| Compound | Space group | System | Theory | Remark | Result |
|---|---|---|---|---|---|
| bare W(110) slab | - | MoOCl4 adsorbed on a full inhibitor layer of ethanol (bound by EtOH → C2H5O* + ½ H2; 6.7 per nm²), in-plane cell area 1.48 nm² | rev-vdW-DF2//r2SCAN+rVV10 | not checked against measurements; the adsorbed precursor is ionized, so this holds only at about one per cell | E_ads of the molecule (negative = bound) -1.91 eV |
| H-transfer step from adsorbed CH3C(C)OH to the Ru(0001) surface, CH3C(C)OH* → CH3C(C)O* + H* | - | - | harmonic transition-state theory on rev-vdW-DF2 | this method missed its lab check on barriers | base-10 logarithm of the forward reaction rate constant in s⁻¹ at 200 °C 8.9; base-10 logarithm of the forward reaction rate constant in s⁻¹ at 300 °C 9.7; base-10 logarithm of the forward reaction rate constant in s⁻¹ at 400 °C 10.3; log10 of the reverse rate constant in s⁻¹ at 300 °C, per site at unit coverages 7.1 |
| gaseous Bi(OH) | - | name: hydroxobismuth | binary-encounter-Bethe (BEB) theory on Hartree-Fock orbitals with an ωB97M-V threshold | not checked against measurements | 8 eV total electron ionisation (EI) cross-section 0.0269 Å²; 10 eV total electron ionisation (EI) cross-section 0.629 Å²; 12 eV total electron ionisation (EI) cross-section 1.26 Å²; 15 eV total electron ionisation (EI) cross-section 2.25 Å²; 20 eV total electron ionisation (EI) cross-section 3.67 Å²; 30 eV total electron ionisation (EI) cross-section 5.42 Å² |
| amorphous HfO2 | - | reaction Hf-O + NH3 → Hf-NH2 + H-O of one molecule with one Hf-O bond, at one 2.04 Å bond picked as typical, with the attacked Hf bonded to 6 O, and the leaving O to 3 Hf at angles of 103° and 140° to the bond | transition-state theory on r2SCAN+rVV10 | not checked against measurements; a learned potential made the glass; other bonds change too; includes the molecule's move from another atom, where it may react more easily; the attacked bond doesn't fully break; no tunnelling or back reaction | log10 prefactor (s⁻¹, incl. ZPE term, 25 °C) 14.5; log10 prefactor (s⁻¹, incl. ZPE term, 400 °C) 13.6; log10 prefactor (s⁻¹, incl. ZPE term, 900 °C) 13.3 |
| CuAu-I ordered In0.5Ga0.5As | P-4m2, no. 115 | H–C complex (H_i–C_As), In and Ga in alternate (001) planes (the real alloy is mostly random), charge 0, atom: Ga with 1 C at 2.00 Å and 3 As at 2.48 to 2.54 Å, 2.0 Å from the defect | PBEsol ΔSCF on r2SCAN geometries | such values missed their lab check, which had only other elements; one k-point can split like atoms by about 0.3 eV | change in gallium 2p binding energy from its perfect-crystal value -0.25 eV |
| Si–O bond cleavage in Si(OSiH3)3-OH (a cluster model of SiO2) by H2PO4⁻ in aqueous solution | - | 3 extra explicit H2O, [etchant] = 1 M, associative pathway | r2SCAN-D4/SMD//B3LYP-D4 | this method missed its lab check | ΔG(separated reactants → reactant complex) at 25 °C 7.1 kJ/mol; G_rel of the 1st TS (forming Si–O bond, 25 °C, zero at separated reactants) 46.6 kJ/mol; relative Gibbs energy of the intermediate adduct (25 °C, separated reactants taken as zero) 32.3 kJ/mol; G(TS2) − G(separated reactants) for Si–O bond breaking with H transfer at 25 °C 43.0 kJ/mol; Gibbs free energy of the product complex relative to the separated reactants at 25 °C 9.6 kJ/mol |
| amorphous oxide of In and Ga in the atomic ratio 1:2 | - | O atom (bonded to 1 In and 2 Ga at 1.82 to 2.18 Å), defect-free, melt-quenched sample 1 | DFT (r2SCAN) | such values missed their lab check; a learned potential made the glass | nuclear quadrupole coupling constant C_Q of ¹⁷O 4.43 MHz; quadrupole asymmetry parameter η 0.59 |
| w-Al0.67Sc0.33N:Ga with Ga at 16.7% of cation sites | - | cell and ions relaxed to zero stress, one Al24Sc16Ga8N48 SQS cell, single ferroelectric domain | r2SCAN+rVV10 | not checked against measurements | e33 2.34 C/m²; e31 -0.71 C/m²; e15 -0.25 C/m²; piezoelectric modulus e31,f of a laterally clamped film -2.13 C/m² |
| amorphous oxide with a metal composition of In:Ga:Zn = 1:3:2 | - | O atom (bonded to 1 In, 1 Ga and 2 Zn; 2.98 Å from the defect) at an O vacancy holding two H (charge 0; as two H on metals; the missing O was bonded to 1 Ga and 3 Zn; nearest metals Ga at 1.8 Å, Zn at 2.0 Å, Zn at 2.2 Å, Zn at 2.2 Å and Ga at 3.0 Å) | DFT (r2SCAN) | such values missed their lab check; a learned potential made the glass | nuclear quadrupole coupling constant C_Q of ¹⁷O -2.79 MHz; quadrupole asymmetry parameter η 0.19 |
| perovskite-phase BaTiO3 with Y occupying 1 of the Ti sites and F occupying 1 of the O sites in 8 formula units | - | lowest-energy configuration found, zero stress, space group P1, pseudocubic axes with a ≤ b ≤ c | r2SCAN+rVV10 | not checked against measurements; the cell is polar, so this may be a frozen ferroelectric's response; includes local shifts around the defects | polarization estimated from nominal ionic charges 16.6 μC/cm2 |
| bare anatase TiO2(001) | - | etch step CF4(g) → CF3 (on 1 O and 1 Ti) + F (on 1 Ti) (CF4 breaking its C-F bond), 1.28 nm² slab cell | RPBE//r2SCAN+rVV10 | not checked against measurements; a higher saddle may lie on the way; the saddle covers only a later part of the step | E(TS) − E(adsorbed state) 1.62 eV; saddle-point energy relative to the separated reactants 1.89 eV; overall energy barrier (largest energy rise from any state to any later state) 1.89 eV |
| bare Ge(001)-2×1 surface | - | reaction SiH2Cl2(g) → SiHCl2* + H* (dissociative adsorption; SiHCl2 goes to the P atom and H to the Ge atom) at the two atoms of one dimer (bare Ge and bare P), in-plane supercell area 2.56 nm² | transition-state theory on rev-vdW-DF2//r2SCAN+rVV10 | r2SCAN+rVV10 missed its lab check on barriers | base-10 logarithm of the per-site rate (s⁻¹, per free site) of barrier crossing from the gas at 1 Torr and 300 °C 0.4; base-10 logarithm of the per-site rate (s⁻¹, per free site) of barrier crossing from the gas at 1 Torr and 400 °C 0.4; base-10 logarithm of the per-site rate (s⁻¹, per free site) of barrier crossing from the gas at 1 Torr and 500 °C 0.5; log10[k(300 °C)/s⁻¹], starting from the adsorbed state 7.9; log10[k(400 °C)/s⁻¹], starting from the adsorbed state 8.4; log10[k(500 °C)/s⁻¹], starting from the adsorbed state 8.8 |
| adsorbed CH2CO on Ir(211) | - | - | detailed balance with unit sticking on rev-vdW-DF2 | this method missed its lab check on binding energies | log10(k_des/s⁻¹) at 200 °C -6.1; log10(k_des/s⁻¹) at 300 °C -2.1; log10(k_des/s⁻¹) at 400 °C 0.6 |
| a-InGaZnO4 | - | In atom (bonded to 6 O; 3.94 Å from the defect) at an O vacancy holding one H (charge +1; as H on metal; the missing O was bonded to 1 In, 2 Ga and 1 Zn; nearest metals Zn at 2.0 Å, Ga at 2.2 Å, In at 2.3 Å, Zn at 3.3 Å and Ga at 3.4 Å) | HSE06 on r2SCAN geometries | such values missed their lab check, which had only other elements; a learned potential made the glass; includes a lasting rearrangement of the glass | ¹¹⁵In nuclear quadrupole coupling constant (C_Q) -196 MHz |
| Al3Sc | Pm-3m, no. 221 | suspended (111)-oriented film, 1.18 nm in thickness,, slab of 5 atomic layers, ordered F adlayer (3.5 atoms/nm²) on the top surface, 300 K, transport along [1-21] | DFT (r2SCAN) | not checked against measurements | Sharvin conductance per unit width with EF shifted by -0.2 eV 5.18 G₀/nm; Sharvin conductance per unit width with EF shifted by -0.1 eV 4.09 G₀/nm; Sharvin conductance per unit width with EF shifted by +0.1 eV 4.65 G₀/nm; Sharvin conductance per unit width with EF shifted by +0.2 eV 4.80 G₀/nm |
| the aqueous equilibrium [VOF2(H2O)3] + F⁻ ⇌ [VOF3(H2O)]⁻ + 2 H2O | - | - | PBE0-D3(BJ)/SMD//B3LYP-D4 with 12 explicit outer waters | the same calculation in ωB97M-V/SMD missed its lab check; the method's mean absolute error on like measurements is 2.2 log units | log10 of the complex formation constant at 25 °C 2.7 |
| bare Mo(110) | - | reaction ZnEt2 → ZnEt* + Et* (ZnEt2 = diethylzinc) at a full inhibitor layer of (dimethylamino)trimethylsilane (bound by SiMe3(NMe2) → SiC5H14N* + ½ H2; 2.0 per nm²), 1.54 nm² cell | r2SCAN+rVV10 | not checked against measurements; the inhibitors move aside, over an unknown barrier | ΔE_rxn (separated reactants → adsorbed products) -1.85 eV |
| tetragonal (P42/nmc) HfO2:Ca with Ca at a cation-site fraction of 3.12% and compensating V_O at an O-site fraction of 1.56% | - | 0% biaxial strain relative to the polar phase's (001) plane, lowest-energy orientation for this phase, one Hf31CaO63 SQS cell | HSE06 on r2SCAN+rVV10 geometries | not checked against measurements | calculated band gap (counting any defect levels) 5.81 eV |
| amorphous oxide of In and Ga in the atomic ratio 1:1 | - | O atom (bonded to 1 In and 2 Ga; 3.57 Å from the defect) at interstitial H (charge +1; as a hydroxyl; nearest metals In at 2.7 Å, In at 2.7 Å, In at 2.9 Å, Ga at 2.9 Å and In at 3.0 Å) | DFT (r2SCAN) | such values missed their lab check; a learned potential made the glass | nuclear quadrupole coupling constant C_Q of ¹⁷O 5.67 MHz; quadrupole asymmetry parameter η 0.33 |
| additional ruthenium atom in the amorphous Si3N4 matrix | - | net charge +4, Fermi energy at midgap, cell average over ground-state sites | PBEsol on r2SCAN geometries | not checked against measurements; a learned potential made the glass; charge or spin leaves the guest in some cells; the guest binds to a flaw of the glass in some cells; an electronic state is unsure | formation energy with μ_Ru = E(bulk Ru) 7.90 eV; E_sol (ref. free Ru atom) 0.13 eV |
| hydroxylated wurtzite ZnO(0001), with 5.6 bridging OH per nm² | - | Cl atom (in Cl3Hf; bonded to Hf) of the adsorbed product of the step O-H* + HfCl4 → O-HfCl3* + HCl, coverage 0.92 per nm² | r2SCAN on r2SCAN+rVV10 geometries | the slab has an unscreened polarization field; the product may have lower forms | ground-state q_Bader(Cl) -0.66 e; Bader charge of Cl with the core hole (hole charge included) 0.10 e; screening electrons gained by the adsorbate with the core hole (Bader count, which overstates charge transfer) 0.27 |
| Rh(CH3C(O)CHC(CH2)O)(acac) adsorbed on Rh(211) | - | acac: acetylacetonate | optB88-vdW//rev-vdW-DF2 | the same calculation in rev-vdW-DF2 missed its lab check | ΔEf [Rh(s), CH4(g), H2O(g), H2(g) reference] 7.82 eV |
| zinc-blende GaAs | F-43m | Co on Ga's site | r2SCAN with HSE06 band edges | a further charge may be stable; this method missed its lab check | highest stable charge q 0.00 e; lowest stable charge state -1 e |
| adsorbed layer of fluorine atoms on the mixed Mo–N termination of beta-Mo2N(001) | - | slab cell with a surface area of 1.08 nm² | rev-vdW-DF2 | the surface itself rearranges | eΦ at an adsorbate coverage of 16.7 per nm² 7.29 eV; Bader net charge per adsorbed species (mean) at 16.7/nm² -0.58 e |